First-principles data

With DFT-r2SCAN, we obtain for Mn₅LaSi₃ in Cmcm a n(Si 3p) per atom summed over filled states of 3.4 and a DOS-weighted average of E − EF over occupied Si 3p states of -3.21 eV. Calculations on C4H2N2O2STl2 in P21/c with r2SCAN+rVV10 yield a n(S 3p) per atom summed over filled states of 4.3 and a centre of gravity of the occupied S 3p states with respect to the top of the valence band of -2.11 eV. With DFT-r2SCAN, we obtain for YSc2N in R-3m a maximum sphere-projected spin moment of 0.28 μ_B. Calculations on Ga₂RhSr₆ in P6̄2m with DFT-r2SCAN yield an Im ε_inter at ħω = 0.5 eV of 45, an Im ε_inter at ħω = 0.75 eV of 33, an Im ε_inter at ħω = 1 eV of 33, an Im ε_inter at ħω = 1.25 eV of 22, an Im ε_inter at ħω = 1.5 eV of 24 and an Im ε_inter at ħω = 2 eV of 11. With DFT-r2SCAN, we obtain for NiCaGe in I4₁md a reflectance at 450 nm of 50 %, a reflectance at 550 nm of 55 %, a reflectance at 633 nm of 55 % and a reflectance at 650 nm of 54 %. With r2SCAN+rVV10, we obtain for SnZn₂Se₄ in P4̄2m an in-plane (ab) electron effective mass of 0.18 mₑ and a me* along c of 0.17 mₑ. Calculations on Ba₆SbS₂Br₃ in C2/m with DFT-HSE06 yield a calculated energy band gap of 0.00 eV. Calculations on Ag₂SrF₆ in Cmcm with r2SCAN shifted to the HSE06 gap yield an a-axis refractive index at 589 nm of 1.72, a n (E ∥ b, λ = 589 nm) of 1.59 and a refractive index n in the crystallographic c direction at λ = 589 nm of 1.80. With DFT-r2SCAN, we obtain for RuPuAsH₂ in Cmcm a volume-normalised absorption cross-section of a small spherical particle in water over 400–700 nm of 17 μm²/μm³ and a volume-normalised absorption cross-section of a small spherical particle in water over 700–1350 nm of 5.7 μm²/μm³. Calculations on Gd3TaO7 in Pnma with DFT-r2SCAN yield a Ta–O nearest-neighbor distance of 1.93 Å and a Gd–O nearest-neighbor distance of 2.27 Å. With DFT-HSE06, we obtain for Y₄SrSe₅ in R3̄m a calculated energy band gap of 0.00 eV. With r2SCAN+U, we obtain for MoUO₄ in Cmmm an absolute value of the spin moment μS at the U site (SOC included) of 0.92 μ_B, an absolute value of the spin moment μS at the Mo site (SOC included) of 1.74 μ_B and a net spin moment with SOC of 3.93 μB per formula unit. With DFT-r2SCAN, we obtain for Sn₂Ga₃In₄ in C2/c a calculated energy band gap of 0.00 eV. Calculations on Pd₃HfMg₂ in Cmmm with DFT-r2SCAN yield a calculated energy band gap of 0.00 eV. Calculations on SnAc₂At₂ in R3̄m with r2SCAN+rVV10 yield a formation energy of -1.27 eV per atom. Calculations on La₂C₂Bi in C2/c with DFT-r2SCAN yield a volume-normalised absorption cross-section of a small spherical particle in water over 400–700 nm of 17 μm²/μm³ and a volume-normalised absorption cross-section of a small spherical particle in water over 700–1350 nm of 6.3 μm²/μm³. With r2SCAN+rVV10, we obtain for C₁₇H₁₃Cl₂NO₄ in P1̄ a cell volume per atom of 10.3 Å³ per atom. With DFT-r2SCAN, we obtain for OsRhYb₂O₆ in C2/m a resistivity–mean free path product along the worst axis of 107 ×10⁻¹⁶ Ω m² and a spin polarization P of the electric current of -100 %. Calculations on Ga₈NiY₂ in P4/mmm with DFT-r2SCAN yield an elastic stiffness constant C11 of 160 GPa, an elastic stiffness constant C12 of 40.0 GPa, an elastic stiffness constant C13 of 49.7 GPa, an elastic stiffness constant C33 of 153 GPa, an elastic stiffness constant C44 of 39.0 GPa and an elastic stiffness constant C66 of 46.9 GPa. With DFT-r2SCAN, we obtain for Cu6BeSnS8 in F-43m a cell volume per atom of 17.8 Å³ per atom. With DFT-r2SCAN, we obtain for AuMg₃Ca in P2₁/m a cell volume per atom of 23.9 Å³ per atom. Calculations on SnHfS₂ in R3̄m with DFT-r2SCAN yield a formation energy of -1.21 eV per atom. Calculations on AlPd₂Ba in P6₃/mmc with DFT-r2SCAN yield a volume-normalised absorption cross-section of a small spherical particle in water over 400–700 nm of 29 μm²/μm³ and a volume-normalised absorption cross-section of a small spherical particle in water over 700–1350 nm of 5.3 μm²/μm³. Calculations on ScNi₂AsO₆ in R3 with r2SCAN+U yield an absolute value of the nuclear quadrupole coupling constant of arsenic of 6.78 MHz and a highest As NQR frequency of 3.39 MHz. Calculations on Ni₇La₃B₂ in R3̄m with DFT-r2SCAN yield an Im ε_inter at ħω = 3 eV of 15 and an Im ε_inter at ħω = 5 eV of 9.5. With r2SCAN shifted to the HSE06 gap, we obtain for BiTlP₂S₇ in P2₁/c a static index of refraction (electronic only) of 2.55, an electronic part of the relative permittivity (εel) of 6.53, a n(589 nm) of 2.74, a zero-frequency electronic birefringence Δn(0) of 0.088, a birefringence value (Δn) at λ = 589 nm of 0.128 and an Abbe number of 10. With DFT-r2SCAN, we obtain for RbO3 in P21/c an elastic stiffness constant C44 of 11.8 GPa, an elastic stiffness constant C55 of 8.5 GPa, an elastic stiffness constant C66 of 8.5 GPa, an elastic stiffness constant C15 of 3.0 GPa, an elastic stiffness constant C25 of 1.9 GPa and an elastic stiffness constant C35 of 1.4 GPa. Calculations on C₁₆H₂₀O₂P₂ in P2₁/c with r2SCAN + spin-orbit coupling yield a spin-orbit-induced spin splitting in the valence band of 0.00 meV, a spin-splitting parameter α of the valence band of 0.00 eV Å, a magnitude of the conduction-band spin splitting of 0.00 meV and a spin-splitting coefficient α for conduction electrons of 0.00 eV Å. With DFT-r2SCAN, we obtain for AlSb₂O₆ in P321 a resistivity–mean free path product along the worst axis of 62.5 ×10⁻¹⁶ Ω m². Calculations on CoTa₄B in P4/mcc with DFT-r2SCAN yield an Im ε_inter at ħω = 0.5 eV of 73, an Im ε_inter at ħω = 0.75 eV of 51, an Im ε_inter at ħω = 1 eV of 51, an Im ε_inter at ħω = 1.25 eV of 41, an Im ε_inter at ħω = 1.5 eV of 32 and an Im ε_inter at ħω = 2 eV of 27. Calculations on SmRbGeSe₄ in P2₁2₁2₁ with r2SCAN+rVV10 yield a Ge–Se nearest-neighbor distance of 2.32 Å, a Sm–Se nearest-neighbor distance of 2.95 Å and a Rb–Se nearest-neighbor distance of 3.36 Å. With DFT-r2SCAN, we obtain for Co₇Sc₃B₂ in R3̄m a formation energy of -0.34 eV per atom.